Q: What does DFT-r2SCAN give for CaTi$_{2}$N$_{3}$ (Immm)?
A: The unscreened plasma frequency is 2.90 eV, the rms electron group velocity at E$_{F}$ is 3.05 ×10⁵ m/s, the product of resistivity and mean free path is 20.8 ×10⁻¹⁶ Ω m², the smallest principal plasma frequency is 2.49 eV, the max. plasma freq. is 3.35 eV and the ρλ product along the best axis is 18.0 ×10⁻¹⁶ Ω m².

Q: What does DFT-r2SCAN give for HfTa$_{2}$Nb (Immm)?
A: The unscreened plasma frequency is 6.11 eV, the rms electron group velocity at E$_{F}$ is 4.37 ×10⁵ m/s, the product of resistivity and mean free path is 6.20 ×10⁻¹⁶ Ω m², the smallest principal plasma frequency is 5.50 eV, the max. plasma freq. is 7.06 eV and the ρλ product along the best axis is 4.46 ×10⁻¹⁶ Ω m².